Ni-Pt compound NiPt5 (Cmmm), (001) surface, terminated by NiPt2 over 3 Pt by r2SCAN → workfunction 5.4 eV